amorphous InGaZnO4 of low density (5.24 g/cm³), O atom (bonded to 3 In and 1 Ga; 3.04 Å from the defect) (the lower in shift of 2 such) at an O vacancy holding one H (charge +1; as H on metal; the missing O was bonded to 2 Ga and 1 Zn; nearest metals Ga at 1.8 Å, Ga at 2.1 Å, Zn at 2.7 Å, In at 3.6 Å and In at 3.9 Å)
functional: DFT-r2SCAN
remark: not checked against measurements; a learned potential made the glass; without the cell's charged background, about 0.2 eV higher per unit of positive charge; with the core hole its sign may differ
O 1s BE shift (initial state only) vs. mean O BE of the defect-free film: 0.23 eV
initial-state chemical shift of the O 1s XPS binding energy from the same atom's defect-free value: 0.26 eV

amorphous In-Ga-Zn oxide (In:Ga:Zn = 4:2:3), O atom (bonded to 2 In and 2 Ga; 2.92 Å from the defect) at interstitial H (charge -1; as a hydroxyl; nearest metals Ga at 2.3 Å, Zn at 2.5 Å, Zn at 2.5 Å, Zn at 2.5 Å and Ga at 2.6 Å)
functional: DFT-r2SCAN
remark: not checked against measurements; a learned potential made the glass; it may ionize in a larger cell; metals trap two of the electrons, and in HSE06 such forms are almost never as stable as charge +1; without the cell's charged background, about 0.2 eV higher per unit of positive charge; with the core hole its sign may differ
O 1s BE shift (initial state only) vs. mean O BE of the defect-free film: 0.64 eV
initial-state chemical shift of the O 1s XPS binding energy from the same atom's defect-free value: 0.08 eV

glassy Ga₂O₃, O atom (bonded to 3 Ga; 2.78 Å from the defect) at interstitial H (charge -1; as a hydroxyl; nearest metals Ga at 2.5 Å, Ga at 2.5 Å, Ga at 2.8 Å, Ga at 3.0 Å and Ga at 3.0 Å)
functional: DFT-r2SCAN
remark: not checked against measurements; a learned potential made the glass; metals trap two of the electrons, and in HSE06 such forms are almost never as stable as charge +1; includes a lasting rearrangement of the glass; without the cell's charged background, about 0.2 eV higher per unit of positive charge; with the core hole its sign may differ
O 1s BE shift (initial state only) vs. mean O BE of the defect-free film: -0.53 eV
initial-state chemical shift of the O 1s XPS binding energy from the same atom's defect-free value: -0.37 eV

a-InGaZnO (In:Ga:Zn = 1:2:1), O atom (bonded to 2 Ga and 1 Zn; 3.08 Å from the defect) at an O vacancy holding one H (charge -1; as H on metal; the missing O was bonded to 3 Ga; nearest metals In at 1.6 Å, Zn at 1.7 Å, In at 2.6 Å, Ga at 2.7 Å and Zn at 3.9 Å)
functional: DFT-r2SCAN
remark: not checked against measurements; a learned potential made the glass; metals trap two of the electrons, and in HSE06 such forms are almost never as stable as charge +1; without the cell's charged background, about 0.2 eV higher per unit of positive charge; with the core hole its sign may differ
O 1s BE shift (initial state only) vs. mean O BE of the defect-free film: -0.26 eV
initial-state chemical shift of the O 1s XPS binding energy from the same atom's defect-free value: -0.35 eV

a-InGaZnO (In:Ga:Zn = 2:1:1), O atom (bonded to 3 In; 2.86 Å from the defect) at interstitial H (charge +1; as a hydroxyl; nearest metals Ga at 2.4 Å, In at 2.7 Å, In at 2.8 Å, Ga at 2.9 Å and Zn at 3.0 Å)
functional: DFT-r2SCAN
remark: not checked against measurements; a learned potential made the glass; without the cell's charged background, about 0.2 eV higher per unit of positive charge; with the core hole its sign may differ
O 1s BE shift (initial state only) vs. mean O BE of the defect-free film: -0.52 eV
initial-state chemical shift of the O 1s XPS binding energy from the same atom's defect-free value: 0.32 eV

a-InGaZnO (In:Ga:Zn = 1:1:2), O atom (bonded to 2 In, 1 Ga and 1 Zn; 2.96 Å from the defect) at an O vacancy holding one H (charge +1; as H on metal; the missing O was bonded to 1 Ga and 2 Zn; nearest metals Zn at 1.7 Å, Zn at 1.8 Å, Ga at 2.6 Å, Zn at 3.1 Å and Ga at 3.2 Å)
functional: DFT-r2SCAN
remark: not checked against measurements; a learned potential made the glass; without the cell's charged background, about 0.2 eV higher per unit of positive charge; with the core hole its sign may differ
O 1s BE shift (initial state only) vs. mean O BE of the defect-free film: 0.12 eV
initial-state chemical shift of the O 1s XPS binding energy from the same atom's defect-free value: 0.13 eV

glassy In₂O₃, O atom (bonded to 4 In; 3.59 Å from the defect) at interstitial H (charge +1; as a hydroxyl; nearest metals In at 2.9 Å, In at 2.9 Å, In at 2.9 Å, In at 3.1 Å and In at 3.1 Å)
functional: DFT-r2SCAN
remark: not checked against measurements; a learned potential made the glass; without the cell's charged background, about 0.2 eV higher per unit of positive charge; with the core hole its sign may differ
O 1s BE shift (initial state only) vs. mean O BE of the defect-free film: 0.26 eV
initial-state chemical shift of the O 1s XPS binding energy from the same atom's defect-free value: 0.04 eV

a-InGaZnO (In:Ga:Zn = 1:3:6), O atom (of a hydroxyl; neighbours Ga at 1.89 Å (which has 4 O), Zn at 1.99 Å (4 O), Zn at 2.12 Å (5 O); H at 0.981 Å; 0.98 Å from the defect) at interstitial H (charge -1; as a hydroxyl; nearest metals Ga at 2.3 Å, Zn at 2.4 Å, Zn at 2.5 Å, Zn at 2.6 Å and Zn at 2.6 Å)
functional: DFT-r2SCAN
remark: not checked against measurements; a learned potential made the glass; metals trap two of the electrons, and in HSE06 such forms are almost never as stable as charge +1; includes a lasting rearrangement of the glass; without the cell's charged background, about 0.2 eV higher per unit of positive charge; with the core hole its sign may differ
O 1s BE shift (initial state only) vs. mean O BE of the defect-free film: 1.13 eV
initial-state chemical shift of the O 1s XPS binding energy from the same atom's defect-free value: 0.70 eV